First-principles data

When K₂BiScO₄ (C2/m) is calculated with r2SCAN meta-GGA, the magnetic moment is 0.00 μB per atom. We ran r2SCAN meta-GGA on PtCuBe₂ (I4/mmm) and found that its magnetic moment is 0.00 μB per atom. We ran r2SCAN+rVV10 on NbSbO₄ (Pna2₁) and found that its magnetic moment is 0.00 μB per atom. When BaPaNi₂P₂ (P3̄m1) is calculated with r2SCAN meta-GGA, the magnetic moment is 0.00 μB per atom.